First-principles data

Formula & Symmetry & System & Theory & Remark & A$_{iso}$(⁶⁹Ga) [MHz] & Ga-69 dipolar hyperfine constant A$_{dip}$ (A∥ = A$_{iso}$ + 2A_dip) [MHz] \\
\hline
β-Ga$_2$O$_3$ & - & ($\mathrm{Be_{Ga}}$–$\mathrm{C_{O}}$) defect complex, charge 0, spin 1/2, on the Ga site with 4 O at a mean 1.84 Å and the O site with 3 Ga at a mean 1.87 Å, about C1 symmetry, nucleus: Ga with 4 O at 1.83 to 1.87 Å, 4.75 Å from the atom with the most spin & HSE06 & this charge is never the stable one; the isotropic part lacks core polarization & 21.5 & 1.31 \\
InGaZnO$_4$ & P2/m & ($\mathrm{N_{O}}$–$\mathrm{Va_{In}}$) defect complex, Ga and Zn ordered in rows, charge +1, spin 1/2, on the In site with 6 O at a mean 2.19 Å and the O site with 1 Ga and 3 In at a mean 2.15 Å, about C1 symmetry, nucleus: Ga with 5 O at 1.86 to 2.11 Å, 2.95 Å from the atom with the most spin & HSE06 & the isotropic part lacks core polarization & 22.9 & 1.74 \\
wurtzite GaN & P63mc & F on N's site next to F on N's site, charge +1, spin 1/2, about C1 symmetry, nucleus: Ga with 1 F at 1.88 Å, 2 N at 1.92 to 1.93 Å and 1 Ga at 2.51 Å, 3.19 Å from the atom with the most spin & HSE06 & this charge is never the stable one; the isotropic part lacks core polarization & 1088 & 46.7 \\
zinc-blende GaAs & F-43m & Zr on Ga's site, charge 0, spin 1/2, about D2 symmetry, nucleus: Ga with 4 As at 2.45 Å, 8.03 Å from the atom with the most spin, mean of 4 alike & r2SCAN on HSE06 geometries & another electronic state than HSE06's; the isotropic part lacks core polarization; in a test radical the isotropic part was over 25% off the all-electron value & -0.64 & -0.09 \\
zinc-blende GaP & F-43m & Pd on Ga's site, charge 0, spin 3/2, about Td symmetry, nucleus: Ga with 4 P at 2.36 Å, 5.45 Å from the atom with the most spin, mean of 6 alike & PBEsol on HSE06 geometries & the ground state is unsure; the isotropic part lacks core polarization & 0.41 & 0.07 \\
alpha-Al$_2$O$_3$ & - & ($\mathrm{Ga_{Al}}$–$\mathrm{Va_{Al}}$) defect complex, charge -1, spin 1, about C1 symmetry, nucleus: Ga with 6 O at 1.81 to 2.19 Å, part of the defect, 6.56 Å from the atom with the most spin & r2SCAN on HSE06 geometries & the isotropic part lacks core polarization; in a test radical the isotropic part was over 25% off the all-electron value & -3.14 & 0.27 \\
HfZrO4 & Pc & Ga on Hf's site next to Y on Zr's site, polar orthorhombic phase, Hf and Zr in alternate (001) planes, charge -1, spin 1/2, about C1 symmetry, nucleus: Ga with 6 O at 1.98 to 2.06 Å, part of the defect, 2.0 Å from the atom with the most spin & DD-PBE0 on HSE06 geometries & this charge is never the stable one; the isotropic part lacks core polarization & -80.1 & 0.81 \\
4H-SiC & - & ($\mathrm{Ga_{Si}}$–$\mathrm{Ga_{Si}}$) defect complex, 4H polytype, charge -1, spin 1/2, on the hexagonal site of Si and the hexagonal site of Si, about Cs symmetry, nucleus: Ga with 4 C at 1.98 to 2.03 Å, part of the defect, 2.01 Å from the atom with the most spin, mean of 2 alike & DD-PBE0 on HSE06 geometries & the isotropic part lacks core polarization & -98.9 & 22.7 \\